DFT results

Q: What does r2SCAN+rVV10 give for a sheet of BN (P-6m2) (5 layers)?
A: The average nearest-neighbor distance is 1.444 angstrom, the separation of the outermost nuclei along the surface normal is 13.07 angstrom and the average interlayer distance d is 3.266 angstrom.

Task: estimate the DFT (r2SCAN) result for the (010) surface of PdNiGaAs (Pmn2_1) (16.9 Å thick).
Answer: average nearest-neighbor distance 2.399 angstrom, slab thickness d between the centres of the outermost atoms 15.99 angstrom and minimum distance between any two atoms 2.315 angstrom

Q: What does DFT (PBEsol) give for the (110) surface of Fe2CoNi (Pmmm) (4.0 Å thick)?
A: The average nearest-neighbor distance is 2.329 angstrom, the slab thickness d between the centres of the outermost atoms is 2.189 angstrom and the minimum distance between any two atoms is 2.314 angstrom.

Q: What does DFT (PBE) give for the (010) surface of orthorhombic PtSi (Pnma) (7.3 Å film)?
A: The average nearest-neighbor distance is 2.391 angstrom, the slab thickness d between the centres of the outermost atoms is 5.409 angstrom and the minimum distance between any two atoms is 2.362 angstrom.

Task: estimate the DFT (LDA) result for the (100) surface of BaMnGe (P4/nmm) (5.9 Å thick) (remark: doubtful: this method may have relaxed the cell to another structure than the given one).
Answer: average nearest-neighbor distance 2.624 angstrom, slab thickness d between the centres of the outermost atoms 5.059 angstrom and minimum distance between any two atoms 2.353 angstrom

Q: What does DFT (PBEsol) give for the (11-20) surface of In4NPAs2 (R3m) (6.1 Å film)?
A: The average nearest-neighbor distance is 2.411 angstrom, the slab thickness d between the centres of the outermost atoms is 4.934 angstrom and the minimum distance between any two atoms is 2.079 angstrom.

Q: What does DFT (PBE) give for the (10-10) surface of CsTlI2 (P-3m1) (4.5 Å thick)?
A: The average nearest-neighbor distance is 3.523 angstrom, the slab thickness d between the centres of the outermost atoms is 2.096 angstrom and the minimum distance between any two atoms is 3.455 angstrom.

Task: estimate the DFT (PBEsol) result for the (11-20) surface of In3NPSb (P3m1) (8.1 Å thick).
Answer: average nearest-neighbor distance 2.376 angstrom, slab thickness d between the centres of the outermost atoms 7.654 angstrom and minimum distance between any two atoms 2.090 angstrom

Q: What does DFT (PBEsol) give for the (110) surface of Mg4ZnO5 (C2/m) (8.5 Å film)?
A: The average nearest-neighbor distance is 1.972 angstrom, the slab thickness d between the centres of the outermost atoms is 7.892 angstrom and the minimum distance between any two atoms is 1.857 angstrom.

Task: estimate the DFT (PBEsol) result for the (11-20) surface of HgCdSTe (P3m1) (8.7 Å film).
Answer: average nearest-neighbor distance 2.563 angstrom, slab thickness d between the centres of the outermost atoms 7.549 angstrom and minimum distance between any two atoms 2.464 angstrom

Q: What does DFT (PBEsol) give for the (110) surface of Ni2Al5 (C2/m) (10.6 Å film)?
A: The average nearest-neighbor distance is 2.430 angstrom, the slab thickness d between the centres of the outermost atoms is 9.490 angstrom and the minimum distance between any two atoms is 2.375 angstrom.

Q: What does DFT (PBE) give for the (010) surface of Al3PAs2 (Imm2) (6.0 Å film)?
A: The average nearest-neighbor distance is 2.415 angstrom, the slab thickness d between the centres of the outermost atoms is 4.452 angstrom and the minimum distance between any two atoms is 2.388 angstrom.